First-principles data

cadmium telluride (CdTe), (110) slab, 13.8 Å film
functional: revPBE+D3
remark: doubtful: it includes the strain energy of another functional's geometry
γ_surf: 0.41 J/m^2

β-silicon nitride (0001), 5.8 Å film
functional: r²SCAN
remark: doubtful: it includes the strain energy of another functional's geometry
γ_surf: 2.92 J/m^2
measured: Si3N4 (phase not stated): mean surface energy = 1.8 J/m² (clean powder surface)